Computed values

Within r²SCAN, Nb3O8V in C2/m, #12 (remark: doubtful: two programs disagree under PBEsol) is found to have an energy of mixing from VO2 and NbO2 in the Cmcm structure of -84.64 meV/atom.